| Compound | Space group | System | Functional | Remark | Result |
|---|---|---|---|---|---|
| C14H8Se2 | P2_1/c, monoclinic | - | HSE06+D3(BJ) | - | calculated band-gap energy 3.1 eV |
| Zn2NiO3 | P-3m1, trigonal | - | r²SCAN | - | electron effective mass m* 0.25 m₀ |
| CaPt2GaPb | P4/nmm, tetragonal | - | MACE-MPA-0 (machine-learned potential) | without LO-TO splitting | ω_max(Γ) 182 cm^-1 |
| BaCuCrAs2 | I-4m2, tetragonal | 120° spiral magnetic order | r²SCAN | - | DOS within ~0.4 eV of EF 0.586 states/eV per atom; largest single-site spin moment (m_max) 3.000 μB |